Simulation summary

Task: estimate the revPBE result for tetragonal Ti2SrBaO6 (space group P4mm) ([110] axis strained by +1.6%, remaining dimensions unchanged) (remark: doubtful).
Answer: direction-averaged hole mass mh (harmonic mean) 1.206 m_0

Task: estimate the PBE+D3(BJ) result for orthorhombic ordered Sn0.5Si0.5O2 (space group Pmmm) (20 GPa).
Answer: direction-averaged hole mass mh (harmonic mean) 1.643 m_0